Ca-Ni-Sn compound CaNi4Sn2 [I4/mcm, #140], Pt_Ni center, 1/16 substitution
functional: r²SCAN
ΔE_sub: -0.66 eV